Computed values

crystal & space group & case & functional & remark & result \\
\hline
H-Ge(110) surface with each top Ge atom singly terminated & - & etch step (*Ge)(*GeH)2GeH + HF(g) + H2O(g) → (*Ge)(*GeH)2GeF + H2(g) + H2O(g) (HF replacing H, with H2O as the proton's relay), in-plane cell area of 1.36 nm² & r2SCAN+rVV10 & its k-points omit Γ, so the gap may be too wide & slab valence band maximum (VBM) including surface states, relative to vacuum, before reaction -4.97 eV; energy of the lowest unoccupied state of the initial slab, referenced to vacuum -2.84 eV; highest occupied orbital energy ε$_{HOMO}$ of the slab relative to E$_{vac}$ (post-step, any volatile product removed) -5.19 eV \\
Si & Fd-3m & (110) cleavage through a layer of substitutional Ge on Si sites, germanium sheet concentration 1.19/nm², equivalent to 1 in every 4 primitive planar cells, neutral supercell, split at an interlayer distance of 1.92 Å & r2SCAN & - & decohesion energy without relaxation at a separation of 0.25 Å beyond the equilibrium interplanar spacing 0.239 J/m^2; decohesion energy without relaxation at a separation of 0.45 Å beyond the equilibrium interplanar spacing 0.649 J/m^2; decohesion energy without relaxation at a separation of 0.65 Å beyond the equilibrium interplanar spacing 1.138 J/m^2; decohesion energy without relaxation at a separation of 0.72 Å beyond the equilibrium interplanar spacing 1.316 J/m^2; decohesion energy without relaxation at a separation of 0.9 Å beyond the equilibrium interplanar spacing 1.770 J/m^2; decohesion energy without relaxation at a separation of 1.4 Å beyond the equilibrium interplanar spacing 2.868 J/m^2 \\
surface-hydroxylated m-HfO$_2$(-111) (2.3 OH_t and 2.3 OH_br per nm²) & - & C atom (in C4H12NSi; bonded to 3 H and N; one of 2 alike) of the adsorbed product of the step O-H* + SiMe2(NMe2)2 → O-SiMe2(NMe2)* + HNMe2, at a coverage of 0.76/nm² & r2SCAN+rVV10 & the product may have lower forms & smallest bond length d(C–H) 1.09 angstrom; maximum C–H bond length 1.10 angstrom; C–N bond length 1.49 angstrom; vertical distance above the highest heavy atom of the adsorbate-free surface 1.2 angstrom \\
amorphous In-Ga oxide (In:Ga = 3:1) & - & Ga atom (neighbours O at 1.81, 1.83 and 1.89 Å; nearest metal In at 2.97 Å; 1.86 Å from the defect) with the most spin in its sphere at an O vacancy (charge +1; the missing O was bonded to 3 In and 1 Ga; nearest metals Ga at 1.9 Å, In at 2.1 Å, In at 2.4 Å, In at 2.5 Å and In at 3.7 Å) & r2SCAN & a learned potential made the glass; this form is never the stable one in HSE06 & s contribution to the local spin moment in the PAW sphere 0.052 electrons; on-site p spin magnetisation within the PAW radius 0.072 electrons; local d spin magnetization in the PAW sphere 0.013 electrons \\
bixbyite In2O3 & Ia-3 & C on O's site next to C on O's site, charge +2, atom: In with 4 O at 2.10 to 2.15 Å and 2 C at 2.27 Å, 2.3 Å from the defect & HSE06 ΔSCF on r2SCAN geometries & such values missed their lab check, which had only other elements & In 3d BE shift referenced to the same crystallographic site in the pristine host 1.12 eV; ΔE$_B$(In 3d) relative to the perfect-crystal In site average 1.14 eV \\
hydroxylated (-111) surface of monoclinic ZrO$_2$, with 4.5 bridging OH groups per nm² & - & reaction [C4H10O3P]H* + MoO2Cl2 → [C4H10O3P]MoOCl2(OH)* at a full inhibitor layer of butylphosphonic acid (bound by BuPO3H2 + OH* → PC4H10O3* + H2O; 4.5 per nm²), less one molecule per cell,, supercell area of 1.33 nm² & rev-vdW-DF2//r2SCAN+rVV10 & not checked against measurements; a chelated product may be lower; the reference layer relaxed to a lower form & reaction energy from the separated reactants to the adsorbed products -0.07 eV \\
surface reaction CH$_2$(ads) → CH(ads) + H(ads) on the Mo/N-terminated (001) plane of β-Mo$_2$N & - & - & harmonic transition-state theory on RPBE//rev-vdW-DF2 & - & log10 of the rate constant of the forward reaction in s⁻¹ at 200 °C 12.5; log10 of the rate constant of the forward reaction in s⁻¹ at 300 °C 12.5; log10 of the rate constant of the forward reaction in s⁻¹ at 400 °C 12.6; log10 of the reverse rate constant in s⁻¹ at 300 °C, per site at unit coverages 7.0 \\
amorphous InGaZnO4 & - & In atom (bonded to 5 O at 2.06 to 2.28 Å), defect-free, quenched sample 1 & r2SCAN with semicore states & such values missed their lab check, which had only other elements; a learned potential made the glass & ¹¹⁵In nuclear quadrupole coupling constant (C_Q) -189 MHz \\
gaseous SnH(NMe2) & - & name: (dimethylamido)hydridotin & binary-encounter-Bethe (BEB) theory on Hartree-Fock orbitals with an ωB97M-V threshold & not checked against measurements & maximum of the total ionization cross section σ$_{ion}$(E) for electron collisions 12.6 Å²; electron impact energy at maximum σ$_{ion}$ 65 eV \\
H$_2$O adsorbed on a bare RuO$_2$(110) slab & - & molecular adsorption, coverage 0.85 nm⁻² & r2SCAN+rVV10 & the slab's magnetism is unchecked; the slab's magnetism is probably much exaggerated & deformation energy of the substrate 0.09 eV; adsorbate deformation energy 0.04 eV; adsorbate-surface interaction energy E$_{int}$ at the adsorbed geometry -1.55 eV; nonlocal dispersion contribution to the adsorption energy -0.16 eV; ΔZPVE upon adsorption 0.12 eV; top harmonic vibrational wavenumber of the adsorbate 3794 cm⁻¹ \\
fluorine-passivated α-Al$_2$O$_3$(0001) with 15.3 fluorine atoms per nm² & - & ligand transfer F* + BCl3 → Cl* + BFCl2, which hands Cl to a top Al atom (originally bonded to 3 O and 3 F; already with 1 Cl in place of as many F), cell area 1.37 nm² & r2SCAN+rVV10 & this method missed its lab check on barriers; a surface atom is also pulled from its site; the product has a lower form & maximum energy climb along the path through desorption, from any state to a later one 2.43 eV \\
gas-phase reaction ZnMe(acac) → ZnMe + acac & - & acac: acetylacetonato & a collision-limit estimate on ωB97M-V//PBE0-D3(BJ) & not checked against measurements & log10 of the upper limit to the high-pressure-limit rate constant (s⁻¹) at 200 °C -25.8; log10 of the upper limit to the high-pressure-limit rate constant (s⁻¹) at 300 °C -17.9; log10 of the upper limit to the high-pressure-limit rate constant (s⁻¹) at 400 °C -12.4 \\
a-TiO$_2$ with a surface OH coverage of 4.1 per nm² & - & MoCl5 adsorbed on a full inhibitor layer of trimethoxy(propyl)silane (bound by Si(nPr)(OMe)3 + H* → SiC5H13O2* + CH4O; 2.0 per nm²), less one molecule per cell,, supercell area of 1.46 nm² & HSE06-D3(BJ)//r2SCAN+rVV10 & not checked against measurements; one patch of a glass that a learned potential made & non-dissociative adsorption energy (negative if bound) -1.59 eV \\
Co(PF$_3$)$_4$(ads) on CoAl(110) with Al/Co termination & - & - & optB88-vdW//rev-vdW-DF2 & the same calculation in rev-vdW-DF2 missed its lab check & formation energy relative to Co(s), HF(g), PH$_3$(g) and H$_2$(g) -9.83 eV \\
CFClI$_2$⁻(g) → CClI$_2$⁻(g) + F(g) & - & - & ωB97M-V//ωB97X-D3(BJ) & not checked against measurements & reaction energy for dissociation at 0 K 3.80 eV \\
acetic acid adsorbed on clean Cu(100) & - & molecular adsorption, coverage 0.99 nm⁻² & r2SCAN+rVV10 & this method missed its lab check & ΔE$_{ads}$ (negative means binding) -0.78 eV \\
bare TiN(100) surface & - & reaction RuCp2 → C10H9Ru* + H* (by C-H scission, with the H going to the surface's N; RuCp2 = bis(cyclopentadienyl)ruthenium) at a full inhibitor layer of bis(dimethylamino)dimethylsilane (bound by SiMe2(NMe2)2 → SiC4H12N* + C2H6N*; 1.1 per nm²), less one molecule per cell,, 10 Pa gas pressure, 1.78 nm² cell & transition-state theory on optB88-vdW//r2SCAN+rVV10 & not checked against measurements; with estimated vibrations & log10 k$_{fwd}$ (k$_{fwd}$ in s⁻¹, adsorbed reactant) at 250 °C 4.5 \\
osmium silicide (OsSi) & Pm-3m & Os–vacancy pair on the Si sublattice & RPBE & the same calculation in r2SCAN missed its lab check on diffusion in compounds; uses lower magnetic states in which it wasn't relaxed & migration barrier E$_m$ 1.54 eV; activation energy for diffusion (formation + migration), stoichiometric crystal at 300 °C 6.05 eV \\
amorphous indium gallium zinc oxide with an atomic ratio of In:Ga:Zn = 1:4:1 & - & metal with a share of the trapped electrons at an O vacancy holding one H (charge -1; with two electrons trapped on metals) & HSE06 ΔSCF on r2SCAN geometries & not checked against measurements; a learned potential made the glass; some sites may ionize in a larger cell; some sites include a lasting rearrangement of the glass; most sites are probably less stable than at charge +1 & 1σ width of the Ga 2p core-level shift (CLS) distribution for the 7 sites where that species is Ga 0.41 eV \\
stumpflite (PtSb) & - & r2SCAN-relaxed structure & LAK & - & resistivity–mean free path product for transport along a, constant-λ approximation 11.6 ×10⁻¹⁶ Ω m²; ρλ along the c axis at constant λ 11.1 ×10⁻¹⁶ Ω m²; constant-mean-free-path ρλ (harmonic mean over the three principal axes) 11.4 ×10⁻¹⁶ Ω m² \\
the Σ35 (513)[11-2] symmetric tilt grain boundary in bcc Mo & - & - & r2SCAN & this method missed its lab check & grain boundary energy 2.251 J/m^2; BFV (boundary free volume per unit area) 0.30 angstrom \\
gas-phase dissociation Si(SiMe3)Cl3 → Si(SiMe3)Cl2 + Cl & - & - & PBE0-D3(BJ)//ωB97X-D3(BJ) & not checked against measurements & bond dissociation energy at 0 K 4.52 eV \\
amorphous indium gallium zinc oxide with an atomic ratio of In:Ga:Zn = 2:2:1 & - & O atom (bonded to 2 In, 1 Ga and 1 Zn; 3.01 Å from the defect) at interstitial H (charge -1; as H on metal; nearest metals In at 1.9 Å, In at 2.0 Å, Ga at 2.8 Å, Ga at 3.0 Å and In at 3.3 Å) & r2SCAN & not checked against measurements; a learned potential made the glass; usually not the lowest form at this charge; without the cell's charged background, about 0.2 eV higher per unit of positive charge; with the core hole its sign may differ & initial-state chemical shift of the O 1s binding energy from its mean in the defect-free film -0.31 eV; ΔE$_B$(O 1s, initial state) with respect to the same site in the defect-free cell 0.07 eV \\
gaseous MnCl(CO)5 & - & name: pentacarbonylchloromanganese & B2GP-PLYP-D3(BJ)//ωB97X-D3(BJ) & not checked against measurements; the double hybrid and the other functionals disagree; a ground state's spin is unsure & ionization energy (adiabatic) 9.57 eV \\